| Formula | Space group | Case | Method | Remark | Magnetic moment [μB/atom] | measured |
|---|---|---|---|---|---|---|
| FeNi$_3$ | Fm$\bar{3}$m | - | WC | - | 1.1 | FeNi3 (Cu3Au type, Pm-3m): saturation moment per atom = 1.2 μB (ordered, approximate) |
| (010) MgFeF$_4$ surface | Cmmm | 10.2 Å thick layer | WC | - | 0.7 | - |
| (010) Fe$_3$CoNi$_2$ surface | C2/m | 3.6 Å thick layer | DFT-PBE | - | 2.0 | - |
| (100) RuCoGeSi surface | P2$_1$ | 13.9 Å thick layer | DFT-PBE | - | 0.1 | - |
| L12 MnPt3 | Pm-3m | - | DFT (LDA) | - | 1.0 | saturation moment per atom = 1.03 μB (Cu3Au type, 77 K) |
| (110) MnZn surface | Pm$\bar{3}$m | 10.4 Å thick layer | DFT-PBE | - | 1.6 | - |
| FePd | P6$_3$/mmc | - | r2SCAN+rVV10 | - | 1.7 | FePd (disordered fcc, Fm-3m): saturation moment per atom = 1.5 μB (298 K, atomically disordered) |
| CdCoBr$_4$ | - | 2D slab | DFT-HSE06 | - | 0.5 | - |
| FeMoSi2 | P21 | - | PW91 | - | 0.2 | - |
| CoCuAl$_2$ | P4/mmm | - | DFT-r2SCAN | - | 0.1 | - |
| Fe$_5$PtNi$_4$ | Pmmm | - | DFT-r2SCAN | - | 1.8 | - |
| (100) Co$_6$Pd surface | C2/m | 11.7 Å thick layer | PW91 | - | 1.5 | - |
| Fe | - | (001) film, about 8 Å thick, with Co for the outermost Fe | DFT-PBE | doubtful: the cells may be in different spin or electronic states, so their differences needn't come from the stated change | 2.2 | - |
| (010) MgCoF$_4$ surface | Cmmm | 9.9 Å thick layer | DFT-PBEsol | - | 0.5 | - |
| (11$\bar{2}$0) CoAgCu$_2$ surface | P$\bar{6}$m2 | 6.5 Å thick layer | DFT-r2SCAN | - | 0.5 | - |
| (11$\bar{2}$0) CoCu surface | P$\bar{6}$m2 | 7.4 Å thick layer | DFT-PBE | - | 0.8 | - |